## (0001) face of alpha-quartz SiO₂ bearing 9.7 fluorine atoms per square nanometer, etch step (*O)2SiF2 + HF(g) → (*O)SiF3 + *OH (HF breaking the Si-O back bond), 1.44 nm² surface cell
HSE06-D3(BJ)//r2SCAN+rVV10 with a ωB97M-V cluster correction results
remark: r2SCAN+rVV10 missed its lab check on barriers
E_act (adsorbed reactants → TS): 1.26 eV
energy of the transition state with respect to the infinitely separated reactants: 1.01 eV
E_a (reverse): 1.02 eV

## bare W(110), reaction HfI4 → HfI3* + I*, 1.13 nm² cell
optB88-vdW//r2SCAN+rVV10 results
remark: r2SCAN+rVV10 missed its lab check on barriers
surface reaction barrier starting from the adsorbed state: 0.17 eV
energy of the transition state with respect to the separated reactants: -4.47 eV